With r²SCAN, we obtain for AcP3O9 (C2221) a mean Ac Bader volume of 21.6 Å3, a mean P Bader volume of 2.9 Å3 and a mean O Bader volume of 17.2 Å3. With r²SCAN, we obtain for monoclinic Ni3Bi4 (No. 12) a mean Ni Bader volume of 14.3 Å3 and a mean Bi Bader volume of 27.0 Å3. Calculations on monoclinic Ho4N2S3 (No. 12) with r²SCAN yield a mean Ho Bader volume of 15.3 Å3, a mean N Bader volume of 18.1 Å3 and a mean S Bader volume of 29.8 Å3. With r2SCAN+rVV10, we obtain for trigonal cadmium pertechnetate (No. 164) a mean Cd Bader volume of 14.4 Å3, a mean Tc Bader volume of 10.6 Å3 and a mean O Bader volume of 15.9 Å3.